First-principles data

1. rubidium stannate (Rb2SnO3) (Cmcm): r2SCANh formation energy -1.74 eV per atom
2. CsSr2ReO6 (C2/m): r2SCAN meta-GGA volume 15.6 Å³ per atom
3. CuCoTe4 (P21/c): r2SCAN+rVV10 (remark: the magnetic order is undecided) largest atomic moment 0.48 μB, magnetisation 0.02 T, size of the spin polarisation at Fermi level 34 %, lead of parallel spins over the best other order 5 meV per magnetic atom
4. Ca4LaMg4In (P4/m): DFT (PBE) volume 30.7 Å³ per atom
5. Sr3MgCoO6 (Cmcm): r2SCAN+U net magnetic moment 0.00 μB per atom
6. U2Mo3Ge4 (P21/c): r2SCAN meta-GGA volume 18.0 Å³ per atom
7. KSbSeS (Cc): r2SCAN+rVV10 volume 31.2 Å³ per atom
8. Ca2Pd4GeSb (Pmn21): r2SCAN meta-GGA formation energy -0.81 eV per atom
9. MnHAsO3 (P21): r2SCAN+U density 3.60 g/cm³, energy above competing phases 33 meV/atom
10. Ni7O8 (C2/m): r2SCAN+U largest atomic moment 1.66 μB, magnetisation 0.00 T, lead of parallel spins over the best other order -51 meV per magnetic atom
11. Li3Al2VO6 (C2/m): r2SCAN+U formation energy -2.83 eV per atom
12. Lu2WO6 (Fddd): r2SCAN meta-GGA density 8.09 g/cm³, energy above competing phases 98 meV/atom, cohesive energy 6.93 eV/atom
13. CaEu3PdN2 (R3m): r2SCAN meta-GGA (remark: the magnetic order is undecided) net magnetic moment 0.00 μB per atom
14. NaBiHf2O6 (Pc): HSE06 hybrid DFT calculated band gap 4.84 eV
15. CsNaTiO3 (Cmcm): HSE06 hybrid DFT calculated band gap 5.16 eV
16. Tl2TeSe4 (Pmn21): r2SCAN+rVV10 density 6.84 g/cm³, cohesive energy 2.77 eV/atom
17. ZrIrBe (Pnma): r2SCAN meta-GGA volume 14.8 Å³ per atom
18. Fe5Rh3O12 (P1): r2SCAN meta-GGA formation energy -1.35 eV per atom
19. Sn2AsSe (P4/mmm): DFT (PBE) formation energy -0.21 eV per atom
20. CaIr3Sn4 (P4/mmm), no spin: r2SCAN meta-GGA formation energy -0.35 eV per atom
21. β-tin(II) tetraborate: r2SCAN meta-GGA formation energy -2.37 eV per atom
22. Mg2BN2H (Imm2): HSE06 hybrid DFT calculated band gap 4.86 eV
23. RuOF3 (C2): r2SCAN meta-GGA largest atomic moment 1.16 μB, magnetisation 0.00 T, lead of parallel spins over the best other order -184 meV per magnetic atom
24. TiCl3 (C2/m): r2SCAN+rVV10 density 2.70 g/cm³, energy above competing phases -82 meV/atom, cohesive energy 4.20 eV/atom [lab value: TiCl3 (hexagonal): density 2.64 g/cm³ (298 K); TiCl3 (phase not stated): cohesive energy 3.93 eV per atom (heats of formation)]
25. Ba3Cr3N8 (Cmm2): r2SCAN meta-GGA formation energy -0.67 eV per atom
26. LiCo3CrS5 (R-3m): r2SCAN meta-GGA volume 17.1 Å³ per atom
27. KCrO2(AsO4) (P-1): r2SCAN+rVV10 calculated band gap 1.73 eV
28. thorium triselenide (ThSe3) (P21/m): rev-vdW-DF2 density 6.74 g/cm³, energy above competing phases 39 meV/atom [lab value: density 6.69 g/cm³ (ZrSe3 type, directly measured, not X-ray)]
29. CsBaNpZrO6 (P4/nmm): r2SCAN meta-GGA formation energy -3.18 eV per atom
30. CsCrZrF7 (Amm2): r2SCAN+U volume 16.2 Å³ per atom
31. CsFeMo2O8 (P-3m1): r2SCAN meta-GGA formation energy -2.09 eV per atom
32. MnFeO3 (Pnma): r2SCAN meta-GGA calculated band gap 0.91 eV